BEEF-vdW gives MgHfRuPt (F-43m) a softest optical mode frequency at q = 0 (negative if unstable) of 141.9 cm-1.

SevenNet-0 (machine-learned potential) gives MnPd₂ (C2/m) (remark: not the ground state; without LO-TO splitting) a maximum zone-center phonon frequency (no LO-TO splitting) of 184 cm-1.